## Tl3CuNb2Se12 [P21/c], on the r2SCAN+rVV10 structure
G0W0 from HSE06 results
calculated minimum direct energy gap: 1.89 eV

## Cs2PtC2 [P-3m1]
r2SCAN shifted to the HSE06 gap with spin–orbit coupling results
calculated absorption onset relative to the band gap: 0.16 eV
α at 589 nm (direct transitions only): 16 per μm

## BaLa2Pt intermetallic [R3m]
r²SCAN results
electron occupation of the 5d subshell per platinum atom: 8.8
DOS-weighted average of E − EF over occupied Pt 5d states: -4.04 eV

## La8IrAg2 intermetallic [C2/m], 193Ir Mössbauer effect
r²SCAN results
ΔEQ(Ir): 6.25 mm/s
EFG tensor eigenvalue Vzz for Ir: 39.0 ×10²¹ V/m²
(Vxx − Vyy)/Vzz at the Ir site: 0.49

## Ag2TcO2F4 [C2/m]
r²SCAN results
Js: 0.092 T

## LaCu2O4 (lanthanum copper oxide) [I41/a]
r²SCAN results
magnetic moment: 0.00 Bohr magnetons per atom

## SmVO3 (samarium vanadium oxide) [P21/c]
r2SCAN+U results
electron occupation of the 5d subshell per samarium atom: 1.2
centre of gravity of the occupied Sm 5d states with respect to the top of the valence band: -4.65 eV
electron occupation of the 3d subshell per vanadium atom: 3.1
centre of gravity of the occupied V 3d states with respect to the top of the valence band: -2.43 eV
electron occupation of the 2p subshell per oxygen atom: 5.0
centre of gravity of the occupied O 2p states with respect to the top of the valence band: -4.12 eV

## Ni2IrZn intermetallic [Pmm2]
r²SCAN results
EFG tensor eigenvalue Vzz for Ir: -0.98 ×10²¹ V/m²
(Vxx − Vyy)/Vzz at the Ir site: 0.18
magnitude of e²qQ/h at the Ir site: 19.4 MHz
highest zero-field quadrupole resonance frequency of the Ir nuclei: 9.72 MHz

## Hf4AgAu intermetallic [P4/mmm], 197Au Mössbauer effect
r²SCAN results
ΔEQ(Au): -2.41 mm/s
EFG tensor eigenvalue Vzz for Au: -22.7 ×10²¹ V/m²
(Vxx − Vyy)/Vzz at the Au site: 0.00

## AgMg2InSe4 (silver magnesium indium selenide) [I-42m], Mg vacancy
HSE results
remark: further charges may be stable
(2+/0) defect level above the top of the valence band: 0.53 eV
(2+/0) defect level below the bottom of the conduction band: 1.68 eV

## Sc4FePd3 intermetallic [P4/mmm]
r²SCAN results
mean local plus induced spin moment per Fe atom: 1.23 Bohr magnetons

## K5Na3Mo4O16 (potassium sodium molybdenum oxide) [P1], K-on-Na antisite defect, site 1a at 0.34 0.67 0.68, in the growth that favours it most
r2SCAN with HSE06 band edges results
formation energy in the +1 charge state with the Fermi level at the valence band maximum: -1.13 eV
formation energy in the 0 charge state with the Fermi level at the valence band maximum: 0.00 eV

## Mg2Ga2Se5 (magnesium gallium selenide) [P-3m1], n-type carriers
r2SCAN with spin–orbit coupling results
remark: The undoped crystal's own electrons and holes change the coefficient by 10 μV/K or more up to 10¹⁸ per cm³ at 900 K, and the second set's often at heavier doping and lower temperature too. Those values hang on the gap, and on giving electrons and holes the same relaxation time. r2SCAN usually makes a gap too narrow. HSE06 gives these bands a gap of 1.24 eV
highest power factor normalised by the relaxation time at 900 K: 14 ×10¹⁰ W/(m K² s)

## SnSbSe3 [P21/m]
r2SCAN+rVV10 results
u_rms(Sn) along b at 298 K: 0.107 Å
u_rms(Sb) along b at 298 K: 0.101 Å

## KNiCoF6 (potassium nickel cobalt fluoride) [C2]
r2SCAN+U shifted to the HSE06 gap results
principal index of refraction at λ = 589 nm with vibration direction 13° from c: 1.49
589 nm refractive index along an indicatrix axis inclined at 13° to a: 1.54
index of refraction for b-polarized light (589 nm): 1.56

## ScAu2Sb (scandium gold antimonide) [P4/mmm]
r²SCAN results
EFG tensor eigenvalue Vzz for Au: -6.53 ×10²¹ V/m²
(Vxx − Vyy)/Vzz at the Au site: 0.59

## MgCoIrGa intermetallic [F-43m]
r²SCAN results
antiferromagnetic ordering temperature: 526 K
spin-wave velocity vsw (maximum): 210 km s⁻¹

## Nb2CoZn3 intermetallic [P63/mmc]
r2SCAN with spin–orbit coupling results
orbital moment of Nb for c-axis magnetisation: 0.007 Bohr magnetons

## Sc4CoNi2Cu [R-3m]
r²SCAN results
mean local plus induced spin moment per Co atom: 0.74 Bohr magnetons

## Ni2PtZn intermetallic [P4/mmm]
r2SCAN with spin–orbit coupling results
orbital moment of Ni for c-axis magnetisation: 0.040 Bohr magnetons
Ni orbital moment for magnetization along the a axis: 0.025 Bohr magnetons
Pt orbital moment for magnetization along the a axis: 0.053 Bohr magnetons

## terlinguaite (Hg2OCl)
r2SCAN with spin–orbit coupling results
intrinsic carrier concentration ni at T = 900 K: 9.4e+14 cm⁻³

## Sr6Au(CN2)2N3 [P21212], 197Au Mössbauer effect
r²SCAN results
ΔEQ(Au): -7.36 mm/s
EFG tensor eigenvalue Vzz for Au: -69.4 ×10²¹ V/m²
(Vxx − Vyy)/Vzz at the Au site: 0.01

## Na4InIr3S8 (sodium indium iridium sulfide) [R-3m]
r²SCAN results
magnitude of e²qQ/h at the Ir site: 202 MHz
highest zero-field quadrupole resonance frequency of the Ir nuclei: 101 MHz

## Ca2Fe2Si2N [C2/m]
r2SCAN with spin–orbit coupling results
magnetic anisotropy ΔE: 0.20 meV per magnetic atom

## Zr2CoAl3 [R-3m]
r2SCAN with spin–orbit coupling results
Zr orbital moment for magnetization along [0.50 1 −0.22]: -0.005 Bohr magnetons
Co orbital moment for magnetization along [0.50 1 −0.22]: 0.081 Bohr magnetons

## Sc4Pt2Ga intermetallic [R-3m]
r²SCAN results
EFG tensor eigenvalue Vzz for Pt: -1.54 ×10²¹ V/m²
(Vxx − Vyy)/Vzz at the Pt site: 0.00

## KNiOs2O8 (potassium nickel osmium oxide) [C2/m]
r2SCAN+U results
EFG tensor eigenvalue Vzz for Os: -10.5 ×10²¹ V/m²
(Vxx − Vyy)/Vzz at the Os site: 0.55
magnitude of e²qQ/h at the Os site: 218 MHz
highest zero-field quadrupole resonance frequency of the Os nuclei: 115 MHz

## Sc4In2O9 [P-3c1], electrons
r2SCAN with spin–orbit coupling results
Seebeck coefficient α for a doping density of 1e+21/cm³ at 600 K: -81 uV/K

## Na2ZnB6O11 [C2/c], at 300 K
r²SCAN results
upper cut-off frequency enclosing 50% of the integrated spectral thermal conductivity κ(ω): 91 cm⁻¹
upper cut-off frequency enclosing 90% of the integrated spectral thermal conductivity κ(ω): 634 cm⁻¹

## Sr3Pt2Bi3 intermetallic [Cmcm]
r2SCAN+rVV10 results
EFG tensor eigenvalue Vzz for Pt: 12.8 ×10²¹ V/m²
(Vxx − Vyy)/Vzz at the Pt site: 0.34

## Rb2MoO2F4 [Ama2], O vacancy
DD-RSH-CAM results
remark: further charges may be stable
(+/0) defect level above the top of the valence band: 5.76 eV
(+/0) defect level below the bottom of the conduction band: 2.31 eV

## RbCeSeS [R3m]
HSE results
calculated band gap Eg: 3.07 eV